Simulation summary

Q: What does DFT (r2SCAN) give for SrPt [P63/mmc]?
A: The volume is 27.5 Å³ per atom.

Task: estimate the DFT (r2SCAN) result for NbMn2B4 [Immm].
Answer: magnetisation 0.88 T and spin polarisation at Fermi level -26 %

Task: estimate the DFT (r2SCAN) result for Ba2Rh3PtSn4 [P-4m2].
Answer: unscreened plasma energy of free electrons 3.85 eV, least unscreened plasma energy over polarisations 1.90 eV, lowest plasmon 11.36 eV, plasmonic quality −ε1/ε2 at 633 nm 0.47, sunlight absorbed by an opaque piece 39 % and daylight through a 10 nm film 40 %

Task: estimate the DFT (r2SCAN) result for Pd7Au [Fm-3m].
Answer: calculated band gap with spin-orbit coupling 0.00 eV

Q: What does r²SCAN+rVV10 give for C14H20FNOS [P21]?
A: The energy of formation is -0.18 eV per atom.

Task: estimate the DFT (r2SCAN) result for AuTi4S8 [F-43m].
Answer: plasma frequency 1.81 eV, rms Fermi velocity 2.20 ×10⁵ m/s and resistivity times mean free path 34.8 ×10⁻¹⁶ Ω m²

Q: What does DFT (r2SCAN) give for SrPdV2O8 [P-3m1]?
A: The bulk modulus is 82 GPa.

Q: What does r²SCAN+rVV10 shifted to the HSE06 gap give for Tl3Ho2BiTe6 [C2/m]?
A: The refractive index at long wavelengths is 3.43, the electronic permittivity is 11.8, the refractive index at 589 nm is 4.56, the birefringence at long wavelengths is 0.086, the birefringence at 589 nm is 0.473 and the onset of direct absorption at 1 per μm is 1.68 eV.